Computed values

MnGaSn in I4mm, +1.5% (001) biaxial strain by hybrid DFT (HSE06) -> calculated band gap 0.00 eV
ordered Mg0.5Cd0.5Te in P-4m2, +3% (001) biaxial strain by hybrid DFT (HSE06) -> calculated band gap 2.11 eV
InGa4PAs4 in R3m by hybrid DFT (HSE06) -> calculated band gap 0.91 eV
AgPbBrCl2 in Pm by HSEsol -> calculated band gap 3.40 eV
WSi3O8 in Immm by DFT (r2SCAN) -> calculated band gap 0.20 eV
BeZn2SeTe2 in Imm2 by DD-RSH-CAM -> calculated band gap 2.74 eV
gallium antimonide (GaSb) in P4_2/mnm by DFT (r2SCAN) -> calculated band gap 0.42 eV [measured: GaSb (phase not stated): band gap 0.7 eV (300 K, bulk)]
Ta2NbCN2 in Pm, +1.5% shear strain between [100] and [010] by HISS+SOC -> calculated band gap 0.00 eV
BeLi2SiTe4 in I-4 by hybrid DFT (HSE06) -> calculated band gap 2.21 eV
Zr2TiZn in P4/mmm by hybrid DFT (HSE06) -> calculated band gap 0.00 eV
AgCuCdSiTe4 in I-4, -1% biaxial strain in the (110) plane by DFT (PBEsol) -> calculated band gap 0.24 eV
RbSnAs in R3m, lattice parameters set to KSnAs values by hybrid DFT (HSE06) -> calculated band gap 0.96 eV
In2MnZnF6 in Fm-3m by hybrid DFT (HSE06) -> calculated band gap 3.76 eV
ScIrSi in P-62m by HSEsol -> calculated band gap 0.00 eV
strontium trisulfide (SrS3) in Aea2 by DFT (PBEsol) -> calculated band gap 0.85 eV
NbTi2C2 in R-3m by hybrid DFT (HSE06) -> calculated band gap 0.00 eV
Li3YAs2 in P-3m1, lattice parameters set to Li3YP2 values by WC -> calculated band gap 0.00 eV
tin disulfide (SnS2) in Pa-3 by rev-vdW-DF2 -> calculated band gap 0.31 eV [measured: SnS2 (2H): band gap 2.18 eV]
ordered Sn0.25Ge0.75O in P1 by DD-PBE0 -> calculated band gap 2.78 eV
In3AlP3As in Pmm2, lattice parameters set to Ga3AlP3As values by hybrid DFT (HSE06) -> calculated band gap 1.74 eV
CsAuCaTe2 in Cmme by DFT (LDA) -> calculated band gap 1.74 eV
Ba2Sr2P2O in I4/mmm, +2% (001) biaxial strain by GW (G0W0@r²SCAN) -> calculated band gap 1.55 eV
ordered Zr2.5Ti0.5Si2 in P4/m by hybrid DFT (HSE06) -> calculated band gap 0.00 eV
Sc2Zr2CoNiZn2 in I4mm, pressurized to 4 GPa by WC -> calculated band gap 0.00 eV